First-principles data

Crystal, Space group, Functional, Remark, Highest optical phonon frequency at Γ [1/cm]
hexagonal ScMgGe, P63/mmc, PET-OMAD-S (machine-learned potential), without LO-TO splitting, 323